{"compound": "AlN(0001) with 75% of the top-layer Al atoms terminated by NH2 and 25% by NH3", "system": "etch step *Al + *NH2 + HF(g) + NH3(g) → *Al-F + NH3(g) + NH3(g) (HF turning NH2 into NH3, with NH3 as the proton's relay), cell area 1.00 nm²", "method": "transition-state theory on r2SCAN+rVV10", "remark": "not checked against measurements; the polar slab has an unscreened field", "log₁₀ of the surface reaction rate constant k (s⁻¹) from the adsorbed state at 25 °C": -14.3, "log₁₀ of the surface reaction rate constant k (s⁻¹) from the adsorbed state at 250 °C": -3.1, "log₁₀ of the surface reaction rate constant k (s⁻¹) from the adsorbed state at 600 °C": 2.8}